Calculated properties

Crystal & Case & Method & Net spin on the atom (in its Voronoi cell) [electrons] \\
\hline
Si & substitutional N next to substitutional Zn (N_Si–Zn_Si), charge 0, spin 1/2, about Cs symmetry, nucleus: Si with 4 Si at 2.36 to 2.37 Å, 3.85 Å from the atom with the most spin, mean of 2 alike & PBEsol on HSE06 geometries & 0.016 \\